HfZrSSe3, neutral Zr vacancy in a sheet, 48-atom cell by hybrid DFT (HSE06) (remark: doubtful) => ionization energy 6.40 eV